DFT results

At the ωB97M-V//ωB97X-D3(BJ) level, gaseous ZrF3(OH) (name: trifluoro(hydroxo)zirconium) shows an E(cation, optimized) − E(cation, neutral geometry) of -1.06 eV.